Simulation summary

compound, symmetry, system, functional, cell parameter a [Å], lattice parameter c [Å], density [g/cc], mean NN distance [Å], minimum first-shell coordination distance d_min of Te [Å], maximum distance from Te to its first-shell neighbors [Å]
GaSb3STe5, #160, at a pressure of 4 GPa, r²SCAN+rVV10, 4.070, 56.86, 6.747, 2.854, 2.732, 3.133